DFT results

According to r2SCAN+U, LiFeO2 (space group Pna21) (at 300 K) has a lattice thermal conductivity within one 100 nm grain (a) of 9.6 W/(m K), a lattice thermal conductivity within one 100 nm grain (b) of 9.3 W/(m K) and a lattice thermal conductivity within one 100 nm grain (c) of 12 W/(m K). According to DFT (r2SCAN), PbMgF6 (space group R-3) (at 300 K) has a lattice thermal conductivity within one 100 nm grain (a) of 3.3 W/(m K), a lattice thermal conductivity within one 100 nm grain (b) of 3.3 W/(m K) and a lattice thermal conductivity within one 100 nm grain (c) of 4.4 W/(m K).